Simulation summary

When Li at an interstitial site in monoclinic Au₂(Se₂O₅)(SeO₃)₂ (space group C2/c) is calculated with r2SCAN with HSE06 band edges (remark: further charges may be stable), the unpaired electron number in the q = +1 state is 0.00 and the unpaired electron number in the q = 0 state is 1.

We ran r2SCAN+rVV10 with HSE06 band edges on an As vacancy in tetragonal ordered InAs₀.₅P₀.₅ (space group I-42d) (remark: further charges may be stable) and found that its emission FWHM at room temperature for hole capture in charge state -1 is 0.26 eV.

We ran DD-RSH-CAM on a N interstitial in monoclinic Hf₃O₃N₂ (space group Cm) and found that its transition level (5+/3+) above Ev is 1.48 eV, its transition level (5+/3+) below Ec is 3.89 eV, its transition level (3+/1+) above Ev is 1.72 eV, its transition level (3+/1+) below Ec is 3.64 eV, its donor level (1+/0) above Ev is 2.15 eV and its donor level (1+/0) below Ec is 3.22 eV.

When an O interstitial in orthorhombic ZnSn₂O₅ (space group Cmcm) is calculated with r2SCAN with HSE06 band edges, the double donor level (2+/1+) above Ev is 0.44 eV, the double donor level (2+/1+) below Ec is 2.30 eV, the donor level (1+/0) above Ev is 0.84 eV, the donor level (1+/0) below Ec is 1.90 eV, the transition level (0/2-) above Ev is 1.84 eV and the transition level (0/2-) below Ec is 0.90 eV.

When monoclinic C₄H₁₀CoKN₂O₇ (space group P2/c) is calculated with HSE06 hybrid DFT, the calculated single-layer band gap is 5.22 eV.

We ran r2SCAN with HSE06 band edges on an O atom occupying an As lattice site in triclinic PtSi₃As₂ (space group P1) (site 1a at 0.94 0.56 0.59, in the growth that favours it most) and found that its defect formation energy ΔHD,q (q = +1, EF = EV) is 2.25 eV, its defect formation energy ΔHD,q (q = 0, EF = EV) is 2.50 eV and its defect formation energy ΔHD,q (q = -1, EF = EV) is 3.21 eV.

When Kᵢ migration in zinc-blende indium phosphide (+1 charge state) is calculated with RPA+ on HSE06's orbitals, the ΔEm for three-dimensional migration is 1.31 eV.

When the cubic Lu₂CdS₄(111) surface (space group Fd-3m) (top layer half a layer of Lu, then Cd, from the bulk band edges) is calculated with r2SCAN meta-GGA, the conduction band minimum below the vacuum level is 3.31 eV.

We ran r2SCAN with HSE06 band edges on a P vacancy in orthorhombic BeSnAsP (space group I2₁2₁2₁) and found that its E_ZPL (hole capture, initial charge -1) is 0.85 eV, its lattice relaxation energy for hole capture by the -1 charge state is 0.20 eV, its average phonon energy for hole capture in charge state -1 is 23 meV, its lower limit of the Huang-Rhys parameter for hole capture at q = -1 is 8.8, its classical barrier for nonradiative hole capture in charge state -1 is 0.52 eV and its peak emission energy Eem for hole capture at charge -1 (if radiative) is 0.65 eV.

We ran r2SCAN+rVV10 on the rhombohedral As₂Te₂S(10-14) surface (space group R-3m) (top layer As, then Te) and found that its outward shift δz of outer As atoms with respect to mid-slab is -0.42 Å.

When the (10-11) surface of LiNO3 (space group R-3c) (ending in half a plane of LiO2 over NO) is calculated with r2SCAN meta-GGA, the surface formation energy is 0.41 J/m^2.

We ran r2SCAN+U on double perovskite NiMnSc₂O₆ and found that its atomic volume is 9.9 Å^3/atom.

We ran r2SCAN with HSE06 band edges on an O vacancy in scheelite-type rubidium periodate (in equilibrium with the phases into which the crystal would decompose) (remark: further charges may be stable) and found that its formation energy for EF in the middle of the band gap is 0.03 eV.

We ran r2SCAN with HSE06 band edges on Sn vacancy in CaSnO3 (space group R-3) and found that its transition level (3-/4-) above Ev is 3.71 eV and its transition level (3-/4-) below Ec is 1.09 eV.

We ran r2SCAN with HSE06 band edges on a Mg atom occupying a Cu lattice site in trigonal ordered CuGa₀.₅Al₀.₅O₂ (space group P-3m1) and found that its unpaired electron number in the q = +1 state is 0.00 and its unpaired electron number in the q = 0 state is 1.

We ran HSE06 hybrid DFT on the rhombohedral Ca₂Zr₇O₁₆(0001) surface (space group R-3) (top layer 3 O, then 3 Zr, from the bulk band edges) and found that its E_vac − E_VBM is 7.22 eV.

We ran r2SCAN with HSE06 band edges on a Zr atom occupying a La lattice site in orthorhombic La₄SiO₈ (space group Pnma) (site 4c at 0.01 0.25 0.01) and found that its triple acceptor level (2-/3-) above Ev is 5.45 eV and its triple acceptor level (2-/3-) below Ec is 0.25 eV.

When Sb on Ge's site in Pb3GeO5 (space group P21) is calculated with r2SCAN with HSE06 band edges, the transition level (1+/1-) above Ev is 2.09 eV and the transition level (1+/1-) below Ec is 1.22 eV.

We ran r2SCAN meta-GGA on rhombohedral TmFe₂O₄ (space group R-3m) and found that its atomic volume is 12.1 Å^3/atom.

When Ruddlesden-Popper dicalcium manganate (space group I4₁/acd) is calculated with r2SCAN+U, the first-neighbor distance r(Mn–O) is 1.86 Å and the first-neighbor distance r(Ca–O) is 2.30 Å.

When Wᵢ migration in tetragonal strontium titanate (+6 charge state) is calculated with HSE06 hybrid DFT (remark: In r2SCAN a form with the displaced host atom further from the guest, or the host further rearranged, lies up to 0.1 eV below the lowest compact form), the ΔEm for 3D migration is 3.62 eV.

When a Li atom occupying a Zn lattice site in monoclinic Cu₆Zn₃Sn₃Se₄S₈ (space group Cm) (site 2a at 0.84 0 0.17, in the growth that favours it most) is calculated with r2SCAN with HSE06 band edges, the defect formation energy ΔHD,q (q = 0, EF = EV) is 0.54 eV and the defect formation energy ΔHD,q (q = -1, EF = EV) is 0.59 eV.

We ran r2SCAN+rVV10 on triclinic IrNb₉S₂₀ (space group P-1) and found that its calculated band gap Eg is 0.00 eV.

We ran HSE06 hybrid DFT on the rhombohedral Mg₂FeNbO₆(11-20) surface (space group R3) (top layer O, then O, O and Mg₂FeNb, from the bulk band edges) and found that its E_vac − E_VBM is 7.91 eV.

When the triclinic C₂₈H₂₄CoN₄O₁₀(101) surface (space group P-1) (top layer HO (out of CH₂O), then C (out of C₂ON), N (out of H₂ON), H (out of H₃O), C and CH₂, from the bulk band edges) is calculated with HSE06 hybrid DFT, the conduction band minimum below the vacuum level is 3.20 eV.

When the monoclinic Ba₅Cd₂Sb₄O₂(001) surface (space group C2/m) (top layer Ba, then O) is calculated with r2SCAN+rVV10, the E_vac − EF is 1.89 eV.

We ran r2SCAN+U+rVV10 on monoclinic WMo₂O₈ (space group C2/m) and found that its magnetization M is 0.00 Bohr magnetons per atom.

When the hexagonal Zr₃Co₂CuAl₃(11-20) surface (space group P-62m) (top layer Al, then 2 Zr and, on the other side, top layer 2 Al, then Co₂Cu) is calculated with r2SCAN meta-GGA, the mean specific surface energy is 2.19 J/m^2 and the half the trace of the mean surface stress tensor (tensile positive) is 1.9 N/m.

We ran r2SCAN meta-GGA on a neutral Y vacancy in Y2GeO5 (space group C2/c) (site 8f at 0.04 0.24 0.46, Y-rich) and found that its defect formation energy is 13.86 eV.

We ran r2SCAN meta-GGA on the monoclinic Ag₃MgF₆(001) surface (space group P2₁/c) (top layer 2 F, then AgMg, from the bulk band edges) and found that its conduction band minimum below the vacuum level is 6.12 eV.

We ran HSE06 hybrid DFT on C on N's site in Ca6GaN5 (space group P63/mcm) (site 6g at 0.7 0 0.25) and found that its donor level (1+/0) above Ev is 0.38 eV, its donor level (1+/0) below Ec is 1.25 eV, its acceptor level (0/1-) above Ev is 1.43 eV and its acceptor level (0/1-) below Ec is 0.20 eV.

When antisite Mg on the Be sublattice in tetragonal MgBeS₂ (space group I-42d) (in the growth that favours it most) is calculated with r2SCAN with HSE06 band edges, the defect formation energy ΔHD,q (q = +2, EF = EV) is 1.10 eV, the defect formation energy ΔHD,q (q = +1, EF = EV) is 0.24 eV and the defect formation energy ΔHD,q (q = 0, EF = EV) is 0.27 eV.